crystal  space group  system  theory  calculated band gap E<sub>g</sub> [eV]
SeTeW  -  2D slab, double layer, interlayer rotation 180°, Te at the Se top site  HSE06  1.27
cristobalite-type boron phosphate  I-4, no. 82  -  HSE06@PBE  9.42
SrSeS  Cmme  2 + 2 superlattice  HSE06@PBE  1.85
ordered InI<sub>0.5</sub>Br<sub>0.5</sub>  Amm2, no. 38  superlattice period 3 + 3  HSE06@PBE  1.23